Task: estimate the DFT-HSE06 result for a Ba2La2CoTe2O12(01-15) slab (R-3) (top layer O (out of TeO3), then LaO2, Ba, O, TeO2 (out of TeO3), Co, TeO3, O, Ba, LaO2, LaO2, Ba, O, TeO3 and Co, from the bulk band edges).
Answer: electron affinity 2.03 eV

Task: estimate the DFT-HSE06 result for a BaSn2O3(111) slab (C2/c) (top layer Sn, then Ba, from the bulk band edges).
Answer: electron affinity 2.36 eV

Task: estimate the r2SCAN+rVV10 result for a hexagonal GaS(0001) slab (top layer S, then Ga, from the bulk band edges).
Answer: electron affinity 3.95 eV

Task: estimate the DFT-r2SCAN result for a CuSeO3(001) slab (P-1) (top layer a half layer of Cu, then SeO, from the bulk band edges).
Answer: electron affinity 4.84 eV

Task: estimate the DFT-HSE06 result for the (101) surface of SrSi2B2O8 (Pnma) (ending in half a plane of O over Sr, from the bulk band edges).
Answer: electron affinity 0.38 eV

Task: estimate the DFT-HSE06 result for a MnInF3(001) slab (P-1) (top layer In, then F, from the bulk band edges).
Answer: electron affinity 2.60 eV

Task: estimate the DFT-r2SCAN result for the (001) surface of CaPtO3 (Cmcm) (ending in O over Pt, from the bulk band edges).
Answer: electron affinity 5.03 eV

Task: estimate the DFT-HSE06 result for the (0001) surface of MgBr2 (P-3m1) (ending in Br over Mg, from the bulk band edges).
Answer: electron affinity 2.39 eV

Q: What does r2SCAN+U give for a CrWF6(10-14) slab (R-3) (top layer F, then F and CrWF2, from the bulk band edges)?
A: The electron affinity is 4.23 eV.

Task: estimate the DFT-HSE06 result for a SiAs4Se8(311) slab (F-43m) (top layer As, then a half layer of Se and As, from the bulk band edges).
Answer: electron affinity 4.23 eV

Q: What does r2SCAN+rVV10 give for a stannite Cu2CdSiTe4(110) slab (top layer a half layer of Cu, then Te, from the bulk band edges)?
A: The electron affinity is 4.28 eV.

Task: estimate the DFT-HSE06 result for an AuScO2(11-20) slab (R-3m) (top layer AuScO2, then AuScO2, from the bulk band edges).
Answer: electron affinity 1.80 eV

Task: estimate the DFT-HSE06 result for the (001) surface of CaSc2O4 (Pnma) (ending in O over O and Ca, from the bulk band edges).
Answer: electron affinity 1.60 eV

Q: What does DFT-HSE06 give for a NaBC4O8(001) slab (Cmcm) (top layer O, then O and C, from the bulk band edges)?
A: The electron affinity is 3.58 eV.

Q: What does DFT-r2SCAN give for a Li4SeO5(001) slab (C2/c) (top layer Li, then O and Li, from the bulk band edges)?
A: The electron affinity is 2.28 eV.

Task: estimate the DFT-r2SCAN result for the (131) surface of LiLa4CuO8 (Cmmm) (ending in half a plane of O over 2 La, from the bulk band edges).
Answer: electron affinity 4.49 eV